DFT results

We ran DD-r²SCAN + one-dimensional multiphonon theory with HSE06 coupling on N_Si-C_Si in diamond cubic silicon (net spin 1 μB at charge 0 and 0 μB at charge -1) (remark: from an extrapolated curve; other routes probably dominate; such values missed their lab check badly, and real capture can be far faster) and found that its direct multiphonon capture cross-section at 300 K (hole capture at charge -1) is 1.7e-17 cm².